First-principles data

Within r2SCAN+rVV10, trimethyl(pyrrolidino)silane adsorbed on α-cristobalite SiO2(101) with 2.4 OSiMe3 and 2.4 OH per nm² (coverage 0.61 per nm², intact) (remark: distant slab atoms move, so it may depend on the cell's size; one of several forms of this termination) is found to have a shortest nonbonded distance from adsorbate H to surface O of 2.48 Å and a largest change in Si-C bond length on adsorption of 0.011 Å.